Computed values

We ran OFR2 on FeIn₁₅P₁₆ [I4̄3m] and found that its max. atomic spin moment ms is 3.456 Bohr magnetons.
We ran r2SCAN on NaNdSe2 [R-3m] (remark: doubtful: the cell isn't fully relaxed) and found that its max. atomic spin moment ms is 2.714 Bohr magnetons.
When MgMnTeO6 [P312] is calculated with PBEsol (remark: not the ground state), the max. atomic spin moment ms is 2.464 Bohr magnetons.
We ran GAM on GdNbO4 [C2/c] and found that its max. atomic spin moment ms is 6.765 Bohr magnetons.
We ran HSE06 on a slab model of the (100) surface of BiCuO₃ (≈10-Å-thick layer with the outermost Bi substituted by P, indices in the ordered crystal's lattice basis) and found that its max. atomic spin moment ms is 0.705 Bohr magnetons.
We ran HSE06 on the (101) surface of Li4IrO4 [I4/m] (9.8 Å film) (remark: not the ground state; doubtful: two programs disagree under PBEsol) and found that its max. atomic spin moment ms is 1.540 Bohr magnetons.
We ran PBEsol on a (100) slab of FeYF₆ [C2/m] (7.9-Å-thick slab) and found that its max. atomic spin moment ms is 3.961 Bohr magnetons.
When Mn₆CaAs₄ [P6̄m2] is calculated with LDA (remark: not the ground state; doubtful: the result may owe much to the strain of another method's geometry), the max. atomic spin moment ms is 3.289 Bohr magnetons.